Computed values

r2SCAN predicts that a Zn atom (bonded to 4 O; 3.61 Å from the defect) at an O vacancy holding one H (charge -1; as H on metal; the missing O was bonded to 2 Ga and 1 Zn; nearest metals Ga at 2.0 Å, Ga at 2.2 Å, In at 2.6 Å, Zn at 2.6 Å and Ga at 3.3 Å) in a-InGaZnO4 at a low density of 5.24 g/cm³ (remark: such values missed their lab check; a learned potential made the glass; it may ionize in a larger cell; metals trap two of the electrons, and in HSE06 such forms are almost never as stable as charge +1) has a ⁶⁷Zn quadrupole coupling constant (C_Q) of 22.8 MHz and a quadrupolar asymmetry of 0.82.